DFT results

Formula & Space group & System & Method & Remark & Result \\
\hline
hexagonal NTa & P-6m2, No. 187 & S diffusing interstitially, at rest S takes a site of N and pushes that atom out & r2SCAN & not checked against measurements; the small cell strains the interstitial, raising its energy; the small cell strains the saddle, raising its energy; a lower path may have been missed & migration barrier for diffusion in three dimensions (without zero-point energy) 6.15 eV; migration barrier for diffusion in three dimensions (with zero-point energy) 6.15 eV \\
W2C & P-31m & N migration by the interstitial mechanism, at rest N takes a site of C and pushes that atom out & r²SCAN+rVV10 on rescaled r²SCAN geometries & not checked against measurements; the lowest interstitial has a host atom off its site, which may take a high barrier to reach; in the undisturbed crystal it would dissolve less, bind to vacancies more strongly and perhaps move faster; reaching this path from the most stable site may cost more & migration barrier for diffusion in three dimensions (without zero-point energy) 2.06 eV; migration barrier for diffusion in three dimensions (with zero-point energy from r2SCAN) 2.05 eV \\
hexagonal AlNTi2 & P63/mmc, No. 194 & F diffusing interstitially & RPBE on rescaled r²SCAN geometries & not checked against measurements & migration barrier for diffusion in three dimensions (without zero-point energy) 4.91 eV; migration barrier for diffusion in three dimensions (with zero-point energy from r2SCAN) 4.93 eV \\
Ni & Fm-3m & P migration by the interstitial mechanism, ferromagnetic & PBEsol on rescaled RPBE geometries & not checked against measurements & migration barrier for diffusion in three dimensions (without zero-point energy) 1.08 eV; migration barrier for diffusion in three dimensions (with zero-point energy from RPBE) 1.05 eV \\
tetragonal O2Ru & P42/mnm, No. 136 & Ar diffusing interstitially & RPBE on rescaled r²SCAN geometries & not checked against measurements; run without spin, though r2SCAN would give the crystal moments; the small cell strains the interstitial, raising its energy; reaching this path from the most stable site may cost more & migration barrier for diffusion in three dimensions (without zero-point energy) 1.61 eV; migration barrier for diffusion in three dimensions (with zero-point energy from r2SCAN) 1.60 eV \\
CoAl & Pm-3m & Ar migration by the interstitial mechanism & r²SCAN+rVV10 on rescaled r²SCAN geometries & not checked against measurements; run without spin, though r2SCAN would give the crystal moments; the small cell strains the interstitial, raising its energy; the small cell strains the saddle, raising its energy & migration barrier for diffusion in three dimensions (without zero-point energy) 0.27 eV; migration barrier for diffusion in three dimensions (with zero-point energy from r2SCAN) 0.25 eV \\
tetragonal MoSi2 & I4/mmm, No. 139 & H diffusing interstitially & r2SCAN & not checked against measurements & migration barrier for diffusion in three dimensions (without zero-point energy) 0.77 eV; migration barrier for diffusion in three dimensions (with zero-point energy) 0.73 eV \\